| formula | case | functional | remark | result |
|---|---|---|---|---|
| hydrogenated amorphous silicon carbonitride (a-SiCN:H, 39 at.% H, Si₃₆N₂₂C₂₈H₅₄ cell) | reaction Si-C + H2O → Si-OH + H-C of one molecule with one Si-C bond, for cleavage of one typical 1.85 Å bond between the Si under attack (bound to 1 H, 1 N, 2 C) and the departing C (bound to 1 H, 3 Si, at 106°, 110° and 116° to that bond) | r²SCAN+rVV10 | this method missed its lab check on reaction energies; the glass is a bond-switching model | reaction Gibbs energy at 25 °C and 1 bar partial pressure of each gas 1.01 eV; reaction Gibbs energy at 400 °C and 1 bar partial pressure of each gas 1.64 eV; reaction Gibbs energy at 900 °C and 1 bar partial pressure of each gas 2.44 eV |
| organosilicate glass (SiCOH) with two methyl groups to three Si (modelled as Si27C18O45H54) | reaction Si-CH3 + HF → Si-F + CH4 of one molecule with one Si-CH3 bond, at one 1.84 Å bond picked as typical, with the attacked Si bonded to 3 O and 1 C, and the leaving C to 3 H and 1 Si at angles of 110°, 111° and 111° to the bond | r²SCAN+rVV10 | this method missed its lab check on reaction energies; the glass is a bond-switching model | ΔG_r (byproduct removed to the gas phase, T = 25 °C, p_i = 1 bar for every gas) -1.45 eV; ΔG_r (byproduct removed to the gas phase, T = 400 °C, p_i = 1 bar for every gas) -1.41 eV; ΔG_r (byproduct removed to the gas phase, T = 900 °C, p_i = 1 bar for every gas) -1.32 eV |